First-principles data

Formula & Method & Remark & Result \\
\hline
amorphous Ge0.2Se0.8 & r2SCAN+rVV10 & a learned potential made the glass & material density 4.139 g/cm^3; Young's modulus E 12.5 GPa; mean number of nearest neighbours 2.40; average distance between bonded atoms 2.374 Å; ΔE_f -0.0954 eV per atom \\
amorphous Sn38Zn35In27 oxide & r2SCAN with HSE06's shift & a learned potential made the glass & refractive index (633 nm) 2.104 \\
amorphous As22Ge42S36 & r2SCAN+rVV10 & a learned potential made the glass & material density 4.089 g/cm^3; Young's modulus E 39.2 GPa; mean number of nearest neighbours 3.04; average distance between bonded atoms 2.390 Å; ΔE_f -0.0878 eV per atom \\
amorphous GeO2-Ta2O5 (29 mol% Ta2O5, balance GeO2) & r2SCAN with HSE06's shift & a learned potential made the glass & calculated E_g (Tauc) 4.91 eV; refractive index (633 nm) 1.924 \\
amorphous Ge26Se56Te18 & r2SCAN with HSE06's shift & a learned potential made the glass; this method failed a lab check: Tauc gap, between like materials & calculated E_g (Tauc) 1.29 eV \\
amorphous Zn54In31Al15 oxide & r2SCAN with HSE06's shift & a learned potential made the glass & refractive index (633 nm) 2.023 \\
amorphous B0.41N0.3H0.29 (2.492 g/cc) & r2SCAN+rVV10 & a learned potential made the glass & Young's modulus E 317 GPa; mean number of nearest neighbours 3.98; average distance between bonded atoms 1.578 Å; ΔE_f -0.490 eV per atom; pressure P 13 GPa \\
amorphous Si52Sr39Zn9 oxide & r2SCAN & a learned potential made the glass & dielectric constant κ (static) 9.04 \\
amorphous As18Ge25S37Sb20 & r2SCAN+rVV10 & a learned potential made the glass & material density 4.292 g/cm^3; Young's modulus E 29.6 GPa; mean number of nearest neighbours 2.91; average distance between bonded atoms 2.462 Å; ΔE_f -0.0901 eV per atom \\
amorphous Al0.51Si0.49OxNy (N/(N+O) = 0.4) & r2SCAN & a learned potential made the glass & formation energy E_f -2.196 eV per atom \\
amorphous Si0.81Mg0.19OxNy (N/(N+O) = 0.69) & r2SCAN & a learned potential made the glass & dielectric constant κ (static) 8.25 \\
amorphous B26Co68Ta6 & r2SCAN & a learned potential made the glass & material density 9.169 g/cm^3; mean number of nearest neighbours 12.1; average distance between bonded atoms 2.404 Å; ΔE_f -0.0419 eV per atom \\
a-Si68C17N15 (2.646 g/cm3) & r2SCAN & a learned potential made the glass & dielectric constant κ (static) 14.5 \\
amorphous Ge13Sb46Se41 & r2SCAN with HSE06's shift & a learned potential made the glass & refractive index (1550 nm) 4.360 \\
amorphous Co62B33W5 & r2SCAN & a learned potential made the glass & material density 8.883 g/cm^3; mean number of nearest neighbours 11.7; average distance between bonded atoms 2.348 Å; ΔE_f -0.0113 eV per atom \\
amorphous Si0.59B0.41OxNy (N/(N+O) = 0.11) & r2SCAN+rVV10 & a learned potential made the glass & material density 2.145 g/cm^3; Young's modulus E 58.5 GPa; average coordination number of the cations 3.55; average distance between bonded atoms 1.551 Å; ΔE_f -2.55 eV per atom \\
amorphous Zn0.53Sn0.47O1.47 & r2SCAN+rVV10 & a learned potential made the glass & material density 6.235 g/cm^3; Young's modulus E 118 GPa; average coordination number of the cations 5.16; average distance between bonded atoms 2.040 Å; ΔE_f -1.68 eV per atom \\
amorphous Sn52Zn25Zr13W10 oxide & r2SCAN+rVV10 & a learned potential made the glass & material density 6.236 g/cm^3; Young's modulus E 116 GPa; average coordination number of the cations 5.50; average distance between bonded atoms 2.037 Å; ΔE_f -2.03 eV per atom \\
amorphous Si0.45C0.39N0.16 (2.355 g/cc) & r2SCAN & a learned potential made the glass & dielectric constant κ (static) 9.84 \\
amorphous Ge45S19Se28Te8 & r2SCAN with HSE06's shift & a learned potential made the glass; this method failed a lab check: Tauc gap, between like materials & calculated E_g (Tauc) 0.963 eV \\
amorphous HfO2-ZrO2-Ta2O5 (36 mol% ZrO2 and 5.8 mol% Ta2O5, balance HfO2) & r2SCAN with HSE06's shift & a learned potential made the glass & calculated E_g (Tauc) 5.15 eV; refractive index (633 nm) 2.126 \\
amorphous HfO2-Y2O3-ZrO2-SiO2 (17.9 mol% ZrO2, 12.3 mol% SiO2 and 11.7 mol% Y2O3, balance HfO2) & r2SCAN+rVV10 & a learned potential made the glass & material density 7.198 g/cm^3; Young's modulus E 124 GPa; average coordination number of the cations 6.06; average distance between bonded atoms 2.115 Å; ΔE_f -3.66 eV per atom \\
amorphous Al0.68Si0.2La0.12OxNy (N/(N+O) = 0.12) & r2SCAN+rVV10 & a learned potential made the glass & material density 3.571 g/cm^3; Young's modulus E 128 GPa; average coordination number of the cations 4.68; average distance between bonded atoms 1.922 Å; ΔE_f -2.98 eV per atom \\
amorphous Si0.78Zr0.22OxNy (N/(N+O) = 0.28) & r2SCAN with HSE06's shift & a learned potential made the glass & calculated E_g (Tauc) 4.07 eV; refractive index (633 nm) 1.809 \\